crystal, space group, case, functional, remark, result
CsKBa2Sb2, P-3m1, 1 + 1 superlattice, vdW-DF-C09, -, orientationally averaged effective hole mass (harmonic average) 0.154 m0; arithmetic mean of the Voigt and Reuss shear moduli 17.01 GPa; VRH Young's modulus 42.09 GPa; highest zone-center phonon frequency of the computed cell 117.5 cm^-1; VRH Poisson's ratio 0.238; vL (polycrystal) 3.162 km s⁻¹
wolframite-type MgWO4, P2/c, -, DFT-PBEsol, doubtful, orientationally averaged effective hole mass (harmonic average) 3.740 m0
K6OSe2, P-3m1, -, AM05, -, orientationally averaged effective hole mass (harmonic average) 1.318 m0
AsHSr, R3m, -, DFT-HSE06, -, orientationally averaged effective hole mass (harmonic average) 0.273 m0